formula & space group & functional & result & experiment \\
\hline
Zr2TiI6 & P-3m1 & r²SCAN+rVV10 & formation energy -1.0 eV atom⁻¹ & - \\
tetragonal NaLiSO4 & I-4, no. 82 & r²SCAN & crystal density 2.52 g/cm³; energy relative to competing phases 24 meV atom⁻¹; cohesion energy 4.41 eV atom⁻¹ & NaLiSO4 (hexagonal, P31c): density = 2.54 g/cm³ \\
cubic Li2MgC & Fm-3m, no. 225 & r²SCAN+rVV10 & volume per atom 10 Å³/atom & - \\
monoclinic KLiBe2H6 & C2, no. 5 & HSE06 & computed direct band gap 6.47 eV & - \\
cubic Ba4Cu3MnO12 & Im-3m, no. 229 & r²SCAN & crystal density 6.64 g/cm³; energy relative to competing phases 217 meV atom⁻¹; cohesion energy 4.55 eV atom⁻¹; density of states at the Fermi energy 0.67 per eV per atom & - \\
monoclinic NbTeBr3 & P2/c, no. 13 & r²SCAN+rVV10 & crystal density 5.13 g/cm³; energy relative to competing phases -6 meV atom⁻¹; cohesion energy 3.65 eV atom⁻¹ & - \\
HoLuS3 & R3 & r²SCAN+rVV10 & volume per atom 25 Å³/atom & - \\
tetragonal BeB2S4 & P-42m, no. 111 & HSEsol & volume per atom 14 Å³/atom & - \\